Simulation summary

Formula & Space group & Case & Method & Remark & Result \\
\hline
Si(100)-(2×1), with one NH2 and one H on each dimer, and every NH2 on the same side of the row & - & recoil ejection of SiH from the surface, individual trajectory after a 9.659 eV surface-normal kick toward the vacuum on SiH as a whole, linked to the slab by 3 Si–Si bonds, its Si located 2.28 Å below the uppermost atom, 1.18 nm² cell at 0 K & r2SCAN molecular dynamics & - & ΔE_pot at 80.19 fs 7.64 eV; ΔE_pot at 102.65 fs 7.70 eV; ΔE_pot at 131.22 fs 7.69 eV \\
h-boron nitride & P63/mmc & point defect Mo_{i} & r2SCAN+rVV10 & - & d_NN(Mo–N) at q = +2 2.29 Å; d_NN(Mo–N) at q = +1 2.28 Å; d_NN(Mo–B) at q = 0 2.32 Å; d_NN(Mo–B) at q = -2 2.23 Å \\
gaseous [AlF3]2 & - & name: aluminium trifluoride dimer & ωB97M-V//ωB97X-D3(BJ) & not checked against measurements & EA_vert 0.01 eV; adiabatic electron affinity (rearranged anion) 1.08 eV; vertical detachment energy of the rearranged anion 3.89 eV \\
hydroxylated monoclinic HfO2(001), with 7.6 bridging OH per nm² & - & reaction O-H* + (O)2Hf(NMe2)2* → (O)3Hf(NMe2)* + HNMe2 (later ligand exchange; following O-H* + Hf(NMe2)4 → O-Hf(NMe2)3* + HNMe2 and then O-H* + O-Hf(NMe2)3* → (O)2Hf(NMe2)2* + HNMe2; the grafted Hf is bonded to three O of the surface), 1.06 nm² cell & RPBE//r2SCAN+rVV10 & not checked against measurements; may be largely strain & net reaction energy to the desorbed, separated products -0.89 eV; pre-desorption reaction energy (to adsorbed products) -1.10 eV; desorption energy E_des (gaseous product) 0.21 eV \\
the gas-phase dissociative ionization e⁻ + GeH3(NHMe) → GeH3 + NHMe⁺ (rearranged) + 2 e⁻ & - & - & ωB97M-V//ωB97X-D3(BJ) & not checked against measurements & thermochemical reaction threshold ΔE(0 K) 9.17 eV \\
alpha-Si3N4 & P31c & P on N's site, on the 6c site with 3 Si neighbours at a mean 1.73 Å, in the growth that favours it most, with chemical potentials relative to the elements of -0.11 eV for P and -2.04 eV for N & r2SCAN with HSE06 band edges & not converged with the cell's size; the defect may not keep this charge in a larger cell; an unsure finite-size correction; not checked against measurements & formation energy E_f of the defect with charge +4 for a Fermi level at the top of the valence band 1.99 eV; formation energy E_f of the defect with charge +3 for a Fermi level at the top of the valence band 1.65 eV \\
dissociative electron attachment to gas-phase GeH2Cl yielding Cl⁻ and GeH2 & - & - & PBE0-D3(BJ)//ωB97X-D3(BJ) & not checked against measurements & thermochemical reaction threshold ΔE(0 K) -0.38 eV \\
amorphous In-Ga-Zn oxide (In:Ga:Zn = 2:2:1) & - & O atom (of a hydroxyl; neighbours Ga at 1.97 Å (which has 5 O), Ga at 1.99 Å (5 O), Zn at 2.37 Å (5 O); H at 0.990 Å; 0.99 Å from the defect) at interstitial H (charge +1; as a hydroxyl; nearest metals Ga at 2.3 Å, Ga at 2.5 Å, Ga at 2.5 Å, In at 2.6 Å and Zn at 3.0 Å) & LAK on r2SCAN geometries & such values missed their lab check; a learned potential made the glass & C_Q (e²qQ/h) of ¹⁷O -5.33 MHz; EFG asymmetry parameter η 0.37 \\
the reaction CH2CH* → CH2C* + H* on Si-terminated NbSi2(10-12) & - & - & r2SCAN+rVV10//rev-vdW-DF2 & the same calculation in rev-vdW-DF2 missed its lab check; the barrier may be far too high, as the path may not begin at the reactant's lowest pose & E_a from the adsorbed reactant 0.93 eV \\
gaseous ZrOF2 & - & name: difluorooxozirconium & binary-encounter-Bethe (BEB) theory on Hartree-Fock orbitals with an ωB97M-V threshold & not checked against measurements; Hartree-Fock's electronic state may differ from DFT's & total electron-impact ionization cross section Q_ion(12 eV) 0.0907 Å²; total electron-impact ionization cross section Q_ion(15 eV) 0.605 Å²; total electron-impact ionization cross section Q_ion(20 eV) 1.77 Å²; total electron-impact ionization cross section Q_ion(30 eV) 3.90 Å²; total electron-impact ionization cross section Q_ion(50 eV) 6.03 Å²; total electron-impact ionization cross section Q_ion(70 eV) 6.93 Å² \\
Hf2Zn & I4/mmm & - & rev-vdW-DF2 & not checked against measurements & heat of formation -0.18 eV atom⁻¹ \\
wurtzite-structure ZnO with 66.7% of its cation sites occupied by Mg & - & (0001) epitaxial film, biaxial strain of -2%, alloy modelled by one Mg32Zn16O48 SQS, spatially uniform P reversal passing through hexagonal BN-like layers & r2SCAN+rVV10 & not checked against measurements & energy barrier for polarization reversal 270.7 meV per formula unit; energy of the switched state referenced to the as-built state, dopants staying on the same sites -0.2 meV per formula unit \\
gaseous ZnCl(OH) & - & name: chloro(hydroxo)zinc & ωB97X-D3(BJ) & - & q_Hirshfeld(Zn) 0.59 e; q_Hirshfeld(Cl) -0.29 e; sum of Hirshfeld atomic charges over the OH ligand -0.30 e \\
Ru(0001) (clean surface) & - & reaction [C2F3O2]* + HfCp(NMe2)3 → NMe2* + [C2F3O2]Hf(C5H5)(NMe2)2* (HfCp(NMe2)3 = (cyclopentadienyl)tris(dimethylamido)hafnium) at a full inhibitor layer of CF3COOH (bound by CF3COOH → C2O2F3* + ½ H2; 6.3 per nm²), A = 1.57 nm², P = 10 Pa & transition-state theory on optB88-vdW//r2SCAN+rVV10 & not checked against measurements; a surface atom is drawn up, over an unknown barrier; from a constrained structure, not a true saddle; its electronic state is in doubt; the adsorbed precursor is ionized, so this holds only at about one per cell; with estimated vibrations & lg(k/s⁻¹) for the reaction starting from the adsorbed state, 250 °C -69.4 \\
amorphous Al2O3 surface at a coverage of 7.2 OH per nm² & - & Hf atom (bonded to 4 F, and to 3 O of the surface) of intact adsorbed HfF4, at a coverage of 0.90/nm² & HSE06 ΔSCF on r2SCAN+rVV10 geometries & its lab check passed, but had no case like this; one small patch, and a learned potential made the glass; the surface is metastable, as it has a lower form; its calibration, in a metal, may not carry over; a bond of the surface opens; less sure for a transition metal in a compound & BE(Hf 4f7/2) relative to E_vac of the surface prior to adsorption (single-line experimental calibration) 22.13 eV \\
thermal ALD of rhodium on Rh(211) with [RhCl(PF3)2]2 as the precursor and CH3OH as the co-reactant & - & doses: 10 Pa for 2 s then 100 Pa for 10 s, with 5 s purges & a mean-field microkinetic model on rev-vdW-DF2 (worse than guessing on published processes) & this model missed its lab check; every site acts as a step edge in the model; rests on which adsorbates are assumed to crowd each other; the film may be impure; near this end, growth that counts as self-limited may still rise with the dose; near this end, growth may be false, as it's under a layer whose volatility is assumed & ALD window start temperature (temperature scan 50 to 400 °C) 325 °C \\
an isolated pair of neutral V and I atoms & - & lowest electronic state found, relative to the separate atoms & scalar-relativistic r2SCAN & not checked against measurements & interaction energy at a separation of 0.3 Å 7809.5 eV; interaction energy at a separation of 0.35 Å 5276.9 eV; interaction energy at a separation of 0.4 Å 3712.9 eV; interaction energy at a separation of 0.45 Å 2699.1 eV; interaction energy at a separation of 0.5 Å 1986.1 eV; interaction energy at a separation of 0.6 Å 1086.5 eV \\
the gas-phase reaction In(dmap) + H2O → In(OH) + Hdmap & - & dmap: 1-dimethylamino-2-propoxo & transition-state theory on r2SCAN-D4//PBE0-D3(BJ) & not checked against measurements; the saddle lies below the separated products; the reactants first form a complex; the barrier from the reactants' complex may be much higher & log10 k_eff (s⁻¹) per molecule at 100 Pa co-reactant pressure and 200 °C 3.7; log10 k_eff (s⁻¹) per molecule at 100 Pa co-reactant pressure and 300 °C 4.4; log10 k_eff (s⁻¹) per molecule at 100 Pa co-reactant pressure and 400 °C 4.9 \\
InP & F-43m & perfect 60° dislocation, Burgers vector 1/2⟨110⟩, line along ⟨110⟩, glide plane (111), core structure: glide set, with a 5/7 ring and a single period, dipole array with cores 20 Å apart & r²SCAN & not checked against measurements & d_min(In-P) at the In core 2.48 Å; maximum In–P bond length at the In core 2.73 Å; d(In-In) at the In core 2.75 Å \\
H_i defect in amorphous In-Zn oxide, cation ratio In:Zn = 1:3 & - & number of atoms: 153, sample index: 7 & r²SCAN & a learned potential made the glass; not checked against measurements; the RPA puts such levels lower in energy; the trap may ionise in a larger cell & trap depth below E_C of the (+1/-1) level, with the energetically preferred site taken for each charge -1.19 eV \\
gas-phase reaction GaH2(NEt2) → GaH2(NHEt) + C2H4 & - & - & ωB97M-V//PBE0-D3(BJ) & not checked against measurements & enthalpy of reaction at 298 K 72.3 kJ mol⁻¹; G(products) − G(reactants) at 298 K and 1 bar 22 kJ mol⁻¹; G(products) − G(reactants) at 500 K and 1 bar -13 kJ mol⁻¹; G(products) − G(reactants) at 700 K and 1 bar -48 kJ mol⁻¹ \\
the gas-phase reaction Nb(NtBu)(OEt)3 → Nb(NtBu)(OEt)2 + OEt & - & - & a collision-limit estimate on CCSD(T)//PBE0-D3(BJ) & not checked against measurements & log10(k∞,max/s⁻¹) at 200 °C -28.8; log10(k∞,max/s⁻¹) at 300 °C -20.1; log10(k∞,max/s⁻¹) at 400 °C -14.0 \\
normal Si-Si bond near the interface between SiO2 and Si0.75Ge0.25(001) strained to the Si lattice constant & - & 1.6 Å into the Si0.75Ge0.25 from interface 1, total charge 0, reaction: Si-Si + HF → Si-F + H-Si & HISS & one path at one site in one model; the products have a lower arrangement; not checked against measurements & reverse reaction barrier 1.82 eV; energy of reaction (final minus initial state) 0.44 eV \\
isolated neutral Rb–Te atom pair & - & lowest-energy electronic state found & scalar-relativistic r2SCAN & - & energy of the HOMO with the atoms 1.3 Å apart -2.85 eV; energy of the HOMO with the atoms 1.4 Å apart -2.84 eV; energy of the HOMO with the atoms 1.5 Å apart -2.82 eV; energy of the HOMO with the atoms 1.6 Å apart -2.82 eV; energy of the HOMO with the atoms 1.8 Å apart -2.85 eV; energy of the HOMO with the atoms 2 Å apart -3.24 eV \\